{"formula": "clean β-Si₃N₄(0001) surface", "case": "N atom (bonded to 2 C and Ta, and to Si of the surface; N-C 1.49 to 1.50 Å, N-Ta 2.25 Å, N-surface Si 1.87 Å) of intact adsorbed Ta(NMe2)5, surface coverage 0.67 nm⁻²", "xc": "PBEsol ΔSCF on r2SCAN+rVV10 geometries", "remark": "its lab check passed, but had no case like this; the surface is metastable, as it has a lower form; at best metastable, as a reacted form is lower", "N 1s BE (vs. E_vac of the adsorbate-free surface, one-point calibration to experiment) [eV]": 405.48, "ΔBE(N 1s) vs. the substrate peak [eV]": 2.67}